First-principles data

Si3 Ti5 [P6$_3$/mcm], solute Ru atoms, chemical-potential range limited by precipitation of the pure elements or by vacancies forming spontaneously, without other compounds as competing phases by optB86b-vdW on r2SCAN geometries (remark: not checked against measurements) → activation energy for interstitial diffusion at equilibrium under Ti-rich conditions, referenced to the most stable site 1.71 eV, activation energy for interstitial diffusion at equilibrium under Si-rich conditions, referenced to the most stable site 2.60 eV